BeAg2SiTe3S in P1 by LDA -> calculated E_g 0.97 eV